| compound | symmetry | case | theory | remark | result |
|---|---|---|---|---|---|
| FePtNi | #107 | under biaxial strain of +2.4% in the (110) plane | LDA | - | magnetic moment per atom 1.18 Bohr magnetons per atom |
| CuYTe$_{2}$ | #122 | - | HSE06 | - | conduction-band effective mass 1.13 mₑ |
| inverse perovskite Lu$_{3}$InN | - | - | HSE06 | - | ΔE$_{f}$ -1.07 eV atom⁻¹ |
| Sb$_{3}$AlN$_{3}$P | #156 | - | SOGGA | doubtful: it relaxed to a cell whose proportions differ from the given one's by over 8% | volume 17.8 Å³ per atom |